orthorhombic SnCuAg₂ (Pmn2₁), under biaxial strain of +1.6% in the (100) plane by LDA => DOS near EF (about ±0.2 eV) 0.277 states/eV per atom
orthorhombic AgNi₂Mn₃P₃ (Amm2), under biaxial strain of +1.6% in the (001) plane, other dimensions fixed by GGA-PBEsol => DOS near EF (about ±0.2 eV) 0.706 states/eV per atom, spin polarisation of the electronic states near the Fermi level -25.37 %, largest local spin magnetic moment μ_spin 2.432 Bohr magnetons, E(ε) − E(0) 5.662 meV/atom, mean biaxial stress (tension positive) 4.812 GPa
1T-nickel ditelluride, -3% strain applied along the [0001] axis by r2SCAN+rVV10 => DOS near EF (about ±0.2 eV) 0.489 states/eV per atom, average Fermi velocity 5.950 10⁵ m/s, uniaxial tensile stress (negative in compression) -1.758 GPa
TaC (Fm-3m), on the lattice of ZrC by SCAN => DOS near EF (about ±0.2 eV) 0.359 states/eV per atom, average Fermi velocity 8.843 10⁵ m/s
tetragonal Ni₂LuSi₂ (I4/mmm), under biaxial strain of -3% in the (001) plane by optB88-vdW => DOS near EF (about ±0.2 eV) 0.722 states/eV per atom, E(ε) − E(0) 15.17 meV/atom, mean biaxial stress (tension positive) -5.787 GPa
monoclinic PdPt₃Ge₄ (Pm), -1% strain applied along the [010] axis by GGA-PBE => DOS near EF (about ±0.2 eV) 0.273 states/eV per atom, E(ε) − E(0) 0.581 meV/atom, uniaxial tensile stress (negative in compression) -1.060 GPa
hexagonal manganese telluride (P6₃/mmc), under biaxial strain of +1% in the (0001) plane by AM05 (remark: doubtful) => DOS near EF (about ±0.2 eV) 0.376 states/eV per atom
WSnSe₄, 2D sheet by r²SCAN => DOS near EF (about ±0.2 eV) 0.292 states/eV per atom